First-principles data

Q: What does rSCAN give for O6 Si1 Ti2 (C2, No. 5) (remark: doubtful: it includes the strain energy of another functional's geometry)?
A: The excess enthalpy over a mechanical mixture of P3221 SiO$_{2}$ and P3221 TiO$_{2}$ is 8.017 meV per atom.